According to r²SCAN, Tl2Mn2AsS6 (C2/m) has a magnetic moment of 0.64 μB per atom.

According to r²SCAN, Ba3SrAu (Cm) has a nearest neighbours (Sr–Au) of 3.24 Å and a nearest neighbours (Ba–Au) of 3.33 Å.

At the r2SCAN+rVV10 level, Rb2PtAs2S6 (P-3) shows a quadrupole coupling size (As) of 147 MHz, a highest NQR line (As) of 73.5 MHz, a field gradient Vzz (S) of -18.3 ×10²¹ V/m², a field gradient's asymmetry (S) of 0.67, a quadrupole coupling size (S) of 30.6 MHz and a highest NQR line (S) of 16.4 MHz.

According to r2SCAN+rVV10, Cu2MgSnTe4 (Pmn21) has a mean Bader basin volume (Cu) of 17.1 Å³, a mean Bader basin volume (Mg) of 7.7 Å³, a mean Bader basin volume (Sn) of 26.2 Å³ and a mean Bader basin volume (Te) of 42.0 Å³.